Task: estimate the RPBE//rev-vdW-DF2 result for SiBr2N(CH3)2 adsorbed on Mo/Si-terminated tetragonal MoSi2(110) (remark: the same calculation in rev-vdW-DF2 missed its lab check; some starts fell apart, so it may be short-lived).
Answer: formation energy with gas-phase CH₄, NH₃, SiH₄, HBr and H₂ molecules as reference 0.14 eV

Q: What does DD-PBE0 on HSE06 geometries give for Si on the B site neighboring H in an interstitial position in c-boron nitride (charge +1, spin 1/2, about C3v symmetry, nucleus: Si with 1 H at 1.63 Å and 4 N at 1.70 Å, part of the defect, 1.63 Å from the atom with the most spin) (remark: this charge is never the stable one; the isotropic part lacks core polarization)?
A: The ²⁹Si Fermi contact term is 18.5 MHz and the ²⁹Si anisotropic HFCC A_aniso (A∥ = A_iso + 2A_aniso) is -8.24 MHz.

Q: What does HSE give for B on the Ga site neighboring Mn on the Ga site in gallium nitride (GaN) (charge 0, spin 2, about C1 symmetry, nucleus: N with 3 Ga at 1.92 to 1.94 Å and 1 Mn at 2.00 Å, 2.0 Å from the atom with the most spin)?
A: The smallest-magnitude principal value of the ¹⁴N hyperfine tensor is 1.14 MHz, the ¹⁴N HFC principal value Aii (second largest in magnitude) is 2.60 MHz, the principal ¹⁴N hyperfine coupling constant of largest magnitude is 3.51 MHz and the core polarisation term of the ¹⁴N isotropic HFCC is -0.20 MHz.

Q: What does r2SCAN+rVV10 give for the antipolar Pbca phase of HfO₂ with La substituted on 6.25% of the cation sites and 1.56% of the O sites vacant for charge compensation (coherent with the (111) plane of the polar phase at +2% biaxial strain, in its own most stable orientation, one SQS supercell (Hf₃₀La₂O₆₃)) (remark: not checked against measurements)?
A: The calculated electronic band gap (counting any defect levels) is 4.64 eV.

Q: What does optB88-vdW//rev-vdW-DF2 give for SiH₄(ads) → SiH₃(ads) + H(ads) on WSi₂(112) (tetragonal, Si termination, O precoverage 14.5 nm⁻²) (surface cell area 1.24 nm²) (remark: not checked against measurements; the surface itself rearranges; the layer rearranges into a lower form than its reference; the layer has a lower arrangement that the search missed; may include a further rebuilding of the surface)?
A: The ΔEr (each adsorbed species calculated separately) is 0.13 eV.

Task: estimate the r2SCAN on r2SCAN+rVV10 geometries result for a W atom (bonded to 5 Cl, and to 4 Co of the surface) of intact adsorbed WCl5 on adsorbate-free Co (0001) facet (coverage 1.19 × 10¹⁴ cm⁻²) (remark: may include a change of magnetic state).
Answer: atoms-in-molecules (AIM) charge on W with the core vacancy present and its charge counted 1.11 e, W atomic spin moment (core-hole state) 1.18 μB and Bader electron gain ΔN of the adsorbate in response to core ionization (overestimates the transferred charge) 1.29

Q: What does rev-vdW-DF2 give for the band of the Ge-Si stretch of SiH3 bonded to Ge (one mode per cell) at the reacting site after the step Si2H6(g) → SiH3* + SiH3* (at neighbouring atoms of two dimers in one row (bare Si and bare Ge)) on (2×1) Si(001) with H termination everywhere else (cell area 2.4 nm²) (remark: the product may have lower forms)?
A: The mean bond length ⟨r⟩ of the stretching bonds is 2.389 Å.

Q: What does rev-vdW-DF2 give for the reaction Al(N(CH3)2)I2* → AlI2* + N(CH3)2* on Al/Cu-terminated η2-CuAl(001) (axes b < c < a) (remark: this method missed its lab check; the saddle has no imaginary mode on a rigid slab)?
A: The intrinsic activation energy of the surface step, from the adsorbed reactant is 0.94 eV and the ETS − E(gas-phase reactant) is -1.87 eV.

Q: What does PBEsol on rescaled r2SCAN geometries give for F bound to the Zr vacancy in zirconium diboride (ZrB₂) [No. 191] (remark: not checked against measurements)?
A: The log10 of the vacancy concentration per host atom required to trap 50% of the F at 100 °C is -46.3, the log10 of the vacancy concentration per host atom required to trap 50% of the F at 400 °C is -26.3 and the log10 of the vacancy concentration per host atom required to trap 50% of the F at 800 °C is -17.1.

Q: What does HSE06 on r2SCAN geometries give for an In atom (bonded to 5 O; 3.28 Å from the defect) at interstitial H (charge -1; as H on metal; nearest metals In at 1.8 Å, Zn at 2.7 Å, In at 2.9 Å, In at 3.3 Å and Ga at 3.3 Å) in In-Ga-Zn oxide (amorphous, 10:1:1 metal atomic ratio) (remark: such values missed their lab check, which had only other elements; a learned potential made the glass; the structure isn't a minimum in HSE06; usually not the lowest form at this charge)?
A: The C_Q(¹¹⁵In) is 185 MHz.

Task: estimate the HSE06 on r2SCAN geometries result for an O atom (bonded to 4 In; 2.77 Å from the defect) at an O vacancy holding one H (charge +1; as H on metal; the missing O was bonded to 3 In and 1 Zn; nearest metals In at 2.2 Å, In at 2.3 Å, Zn at 2.5 Å, In at 2.6 Å and Ga at 3.3 Å) in amorphous In-Ga-Zn oxide (In:Ga:Zn = 4:1:1) (remark: such values missed their lab check; a learned potential made the glass).
Answer: ¹⁷O quadrupole coupling constant (C_Q) 2.86 MHz

Q: What does binary-encounter-Bethe (BEB) theory on G0W0 levels//ωB97X-D3(BJ) give for gaseous ZnEt2(py) (name: diethyl(pyridine)zinc) (remark: not checked against measurements)?
A: The total electron-impact ionization cross section at 50 eV is 26.6 Å², the total electron-impact ionization cross section at 70 eV is 28.4 Å², the total electron-impact ionization cross section at 100 eV is 27.9 Å², the total electron-impact ionization cross section at 200 eV is 22.9 Å², the total electron-impact ionization cross section at 500 eV is 13.9 Å² and the total electron-impact ionization cross section at 1000 eV is 8.63 Å².

Q: What does RPBE on r2SCAN geometries give for vacancy-assisted Mn migration in niobium monocarbide (NbC) [No. 225] (substitutional on the Nb site, paired with V_Nb) (remark: not checked against measurements; the ideal crystal is unstable in this method)?
A: The impurity–vacancy binding energy (positive if attractive) is 0.15 eV.

Task: estimate the RPBE result for a single tungsten adatom on Ru(0001) whose surface layer is a quarter Pb (remark: the same calculation in r2SCAN+rVV10 missed its lab check on metal adatoms; the adatom is metastable, as it's lower once it enters or rearranges the surface; the added element's arrangement is assumed).
Answer: atomic adsorption energy with respect to the isolated atom (negative means binding) -5.880 eV

Task: estimate the r2SCAN+rVV10 on rescaled r2SCAN geometries result for Br in an interstitial position in iridium monosilicide (IrSi) [No. 62] (other low-energy Br position, neighbour shell 4 Ir/5 Si, with host Si/Ir displaced from ideal sites, 1.07 Å from the nearest ideal Ir site) (remark: not checked against measurements; the lowest interstitial has a host atom off its site, which may take a high barrier to reach; the small cell strains the interstitial, raising its energy).
Answer: energy relative to the most stable r2SCAN site (Br with 6 Ir and 3 Si neighbors, host Si displaced off the lattice sites) excluding zero-point energy 0.08 eV

Q: What does PBEsol ΔSCF on HSE06 geometries give for a C atom (bonded to 3 Si at 1.77 to 1.78 Å; 2.1 Å from the defect's centre; 5.7 Å into the 4H-SiC from the interface at the C face (000-1) of 4H-SiC) (the lower in binding energy of 2 such) at a Si vacancy (charge -3; spin moment 1 μB; 6.4 Å into the 4H-SiC from the interface at the C face (000-1) of 4H-SiC) in a stack of SiO2 on the polar faces of 4H-SiC (remark: atoms' shifts narrowly missed their lab check; one small model of the interface)?
A: The initial-state component of the C 1s CLS vs. the same atom in the defect-free cell is -2.41 eV and the core-hole screening contribution to the C 1s shift with respect to the same atom in the absence of the defect is -0.42 eV.

Task: estimate the r²SCAN result for P in an interstitial position in titanium trialuminide (TiAl₃) [No. 139] (preferred site, P with 5 Al and 4 Ti as neighbors, host Al displaced from regular lattice positions).
Answer: energy quantum of the softest of the three localised phosphorus vibrations with the host held fixed 37 meV, energy quantum of the second-highest of the three localised phosphorus vibrations with the host held fixed 37 meV and highest vibrational mode energy ħω of P (host atoms fixed) 44 meV

Task: estimate the r2SCAN with semicore states result for a Zn atom (bonded to 4 O at 1.90 to 2.19 Å) in amorphous ternary oxide containing indium and zinc in a mole ratio of 2 to 1 (quenched, defect-free, sample ID 3) (remark: such values missed their lab check; a learned potential made the glass).
Answer: C_Q(⁶⁷Zn) 30.7 MHz

Task: estimate the TASK on r2SCAN geometries result for cubic SrTiO3 (Pm-3m) with Zr on 12.5% of the Ti sites (2.1×10²¹ cm⁻³) (periodic array of neutral dopants, at the undoped r2SCAN lattice, no spin-orbit coupling) (remark: the same calculation in HSE06 missed its lab check; forms that distort the whole host were lower).
Answer: calculated shift in bandgap energy from the undoped to the doped crystal (host-like band edges) 0.113 eV

Task: estimate the r²SCAN result for F on the O site neighboring a vacancy on the O sublattice in α-quartz germania [No. 152] (charge +1, atom: Ge with 3 O at 1.74 to 2.04 Å and 1 Ge at 2.48 Å, part of the defect).
Answer: ground-state partial charge on germanium from Bader analysis 1.76 e and Ge Bader charge variation ΔQ with respect to the perfect lattice -0.76 e

Task: estimate the HISS result for a Si vacancy near the interface of SiO2 on Si(111) (0.7 Å into the Si from interface 2, at a site bonded to 1 O + 3 Si) (remark: one site in one model; not converged with the cell's size; the same calculation in HSE06 missed its lab check).
Answer: U_eff (q = 0) 0.94 eV and U_eff (q = -1) 0.70 eV

Q: What does LC-ωPBE-D3(BJ)/SMD//B3LYP-D4 give for the aqueous Si(GeH₃)(SiH₃)(OH)-GeH₃ + OH⁻ reaction (Si–Ge cleavage, SiGe cluster model) (3 added explicit waters, c(etchant) = 1 mol/L, direct no-adduct path instead of the lowest path located) (remark: this method missed its lab check; ωB97M-V's barriers for Ge and SiGe are far above those from measured etch rates)?
A: The Gibbs free energy barrier at 25 °C (largest rise from the reactants or any preceding minimum) is 62.7 kJ mol⁻¹.

Task: estimate the PBEsol on r2SCAN+rVV10 geometries result for a free-standing ZrO₂ slab (parent phase: tetragonal P42/nmc, orientation: (101), cation layers: 6) (indices referred to a 3.6 × 3.6 × 5.2 Å cell, clean surfaces, 1 Mg substituting for Zr and 1 O vacancy per 45 Å² surface cell, dopants in the top cation layer) (remark: the same calculation in r2SCAN+rVV10 missed its lab check; the doped film is only metastable with the dopants in the middle; includes a rearrangement of a face with the dopants in the middle).
Answer: E_seg (vs. film center, < 0 favorable) -0.969 eV per Mg

Task: estimate the HSE result for a vacancy on the Ca sublattice neighboring the F self-interstitial in fluorite calcium fluoride (ground-state configuration in each charge state) (remark: not checked against measurements).
Answer: (0/-) defect level above the top of the valence band 1.42 eV, pressure coefficient of ε(0/-1) − EV 22 meV/GPa and pressure coefficient of the (0/-1) transition level relative to the conduction band, as depth below the CBM 54 meV/GPa

Task: estimate the binary-encounter-Bethe (BEB) theory on G0W0 levels//ωB97X-D3(BJ) result for gaseous GeH3(NMe2) (name: (dimethylamino)germane) (remark: this method missed its lab check).
Answer: peak electron-impact total ionization cross section (TICS) 13.3 Å²

Q: What does HSE give for V_O+F near the SiO₂/Si₀.₇₅Ge₀.₂₅(110) interface, with the Si₀.₇₅Ge₀.₂₅ strained to Si (depth in a-SiO₂ = 0.3 Å, relative to interface 1) (remark: one site in one model; includes a wider rearrangement of the stack; not checked against measurements)?
A: The dissociation energy for release of a free F atom, defect charge q = -1 in both initial and final states is 5.78 eV.

Task: estimate the r2SCAN ΔSCF on HSE06 geometries result for an O atom (bonded to 3 Zn at 2.00 to 2.07 Å and 1 In at 2.17 Å; 6.0 Å from the defect's centre; 6.9 Å into the amorphous InGaZn4O7 from the interface) at N on O's site with added H (charge +3; spin moment 1 μB; 5.8 Å into the amorphous InGaZn4O7 from the interface) in a stack of amorphous Al₂O₃ film on amorphous InGaZn₄O₇ (remark: atoms' shifts narrowly missed their lab check; one small model of the interface; the mean of any spin-split line; includes a wider rearrangement of the stack; atoms move off their sites).
Answer: ΔEB(O 1s) referenced to the average line position inside the a-InGaZn₄O₇ layer without the defect -0.01 eV

Q: What does HSE06 on r2SCAN geometries give for an O atom (bonded to 3 Ga; 2.85 Å from the defect) at an O vacancy with one H 3.8 Å away (charge -1; as H on metal; the missing O was bonded to 3 Ga; the metals nearest to the vacant site are Ga at 1.4 Å, In at 2.1 Å, Zn at 2.4 Å, Ga at 3.3 Å and Ga at 3.4 Å) in In-Ga-Zn oxide (amorphous, 1:3:2 metal atomic ratio) (remark: such values missed their lab check; a learned potential made the glass; metals trap two of the electrons, and in HSE06 such forms are almost never as stable as charge +1)?
A: The ¹⁷O quadrupole coupling constant (C_Q) is 5.79 MHz.

Q: What does HISS give for Ag in an interstitial position in alpha-aluminum oxide (spin-polarized, total moment 1 μB at charge state +2 and 0 μB at charge state +1) (remark: the same atoms are lower as another defect)?
A: The configuration-coordinate difference ΔQ between the q = +2 and q = +1 equilibrium geometries is 1.40 amu^½ Å and the maximum ionic displacement between the +2 and +1 charge states is 0.12 Å.

Task: estimate the PBEsol ΔSCF on r2SCAN+rVV10 geometries result for a Cl atom (bonded to W, and to Ti of the surface; one of 4 alike) of intact adsorbed WCl5 on clean (001) face of TiSi₂ in the C54 structure (coverage 0.64 × 10¹⁴ cm⁻²) (remark: not checked against measurements; the thin slab distorts; the surface is metastable, as it has a lower form; at best metastable, as a reacted form is lower).
Answer: Cl 2p3/2 BE shift (after adding the work function of the surface without adsorbates, reference: Cl attached to H in HCl vapor) -4.77 eV

Task: estimate the HISS result for O interstitial near the amorphous Al₂O₃/amorphous SiO₂ interface (3.4 Å into the amorphous Al2O3 from interface 1, bonded to 1 O + 1 Si at charge +1, bonded to 2 Si at charge -2, Fermi level at the VBM of amorphous Al2O3, against O2 molecules) (remark: one site in one model; its depth differs with its charge; not checked against measurements).
Answer: formation energy (q = +1) -0.33 eV and formation energy (q = -1) 4.49 eV

Q: What does r2SCAN ΔSCF on r2SCAN+rVV10 geometries give for an O atom (in HO2; bonded to H and O) of reacted O2 (turned into HO2 (with H from the slab, on C)) on 4H-SiC(000-1) surface with each topmost C atom capped by one H atom (coverage 1.02 × 10¹⁴ cm⁻²) (remark: not checked against measurements; other products may be lower)?
A: The O 1s binding-energy shift excluding final-state relaxation, relative to O coordinated to 2 H in gaseous H₂O is 0.62 eV.